Computed values

DFT (r2SCAN) run on Ag3 Se1 Te1 (R32) finished: mean atoms-in-molecules (AIM) charge on Ag = 0.25 e, mean atoms-in-molecules (AIM) charge on Te = -0.20 e, mean atoms-in-molecules (AIM) charge on Se = -0.55 e